DFT results

[mBEEF] lithium actinium iron hydride LiAcFeH6 in P3m1, #156: volume = 10 Å³ per atom